Calculated properties

1. InGaSeTe (R3m): PET-OMAD-S+D3(BJ) (machine-learned potential) bulk modulus B 35 GPa
2. HfGe₅N₈ (R-3m): PET-OMat-S+D3(BJ) (machine-learned potential) bulk modulus B 206 GPa